Ti2Ag5 (space group I4/mmm), +1.5% uniaxial strain along [100], other dimensions held by EAM (force field) -> E_strain 1.715 meV per atom, uniaxial normal stress (compression negative) 1.987 GPa
NbMo3Se7Te (space group P3m1), +2% biaxial strain in the (0001) plane by GFN1-xTB (tight binding) (remark: doubtful: the average over energy may be far from the value at the Fermi level itself, and can even change the other way) -> density of states N(E) averaged over approximately EF ± 0.4 eV 0.346 states/eV per atom
Si3Ge5 (space group R3m) by GFN1-xTB (tight binding) -> calculated band gap Eg 0.22 eV
Mo2IrAg2Pt3 (space group Pmm2) by vdW-DF-C09 -> density of states N(E) averaged over approximately EF ± 0.2 eV 0.956 states/eV per atom